First-principles data

Calculations on InGaAl₂N₄ (space group P3m1) (uniaxial strain ε = +1% along [0001]) with DFT (PBE) (remark: doubtful) yield a static dielectric constant of 10.7. Calculations on zinc blende ZnTe with DFT-LDA (remark: doubtful) yield a static dielectric constant of 11.3. As measured, it has a static permittivity of 10.1 (zincblende, single crystal). With DFT (PBEsol), we obtain for α-LiH₂N (under 2 GPa pressure) a static dielectric constant of 6.3. With DFT (PBEsol), we obtain for KN3 (space group P4/mmm) (on the lattice of RbN3) a static dielectric constant of 10.8. In the lab, unstrained KN3 (I4/mcm) shows a static permittivity of 6.9. Calculations on yttrium orthoaluminate (space group R3̄c) with DFT (PBEsol) (remark: doubtful) yield a static dielectric constant of 56.5. In the lab, YAlO3 (Pnma) shows a static permittivity of 15.7 (at microwave frequency). With DFT (PBE), we obtain for LiCuHBr (space group R3m) a static dielectric constant of 9.7. With DFT (r2SCAN), we obtain for ordered Mg₀.₅Zn₀.₅O (space group P4̄m2) (under biaxial strain of +0.75% in the (001) plane) a static dielectric constant of 7.1. Calculations on lithium arsenide (space group P6₃/mmc) with DFT (PBE) yield a static dielectric constant of 12.4. Calculations on tetragonal lead titanium oxide with DFT (PBEsol) (remark: doubtful) yield a static dielectric constant of 77.7. Experiment gives PbTiO3 (P4mm) a static permittivity of 200 (ceramic, approximate). Calculations on cubic zirconium oxide with DFT (PBEsol) yield a static dielectric constant of 40.3. As measured, it has a static permittivity of 27.2 (cubic). Calculations on Al2O3 (space group Pnnm) (at 4 GPa) with DFT (PBE) yield a static dielectric constant of 8.9. When Al2O3 (R-3c) at ambient pressure is measured, the static permittivity is 9.9 (ceramic, 99% alumina). Calculations on ordered Cd₀.₅Zn₀.₅Se (space group P4̄m2) with DFT (PBEsol) (remark: doubtful) yield a static dielectric constant of 11.1.